Computed values

crystal	system	functional	shortest bond length Ru-Ru [Å]	longest bond length Ru-Ru [Å]	bond length Ru-N (to the adsorbate) [Å]
(2×2)-O/Ru(0001) (0.25 ML, hcp hollow)	surface Ru atom (bonded to 9 Ru, and to N of the adsorbate; 1.2 Å below the adsorbate-free surface's top heavy atom) beside intact adsorbed 1,2,4-triazole, adsorbed at an areal density of 0.99/nm²	r2SCAN+rVV10	2.60	2.72	2.14